When RuCl₂* on Al-terminated RuAl(100) is calculated with rev-vdW-DF2, the shortest Ru–Al bond length between adsorbate and surface is 2.53 Å, the shortest Ru_ads–Ru_surf distance is 3.10 Å, the shortest Cl–Al bond length between adsorbate and surface is 2.33 Å and the Ru–Cl bond length in the adsorbate is 2.38 Å.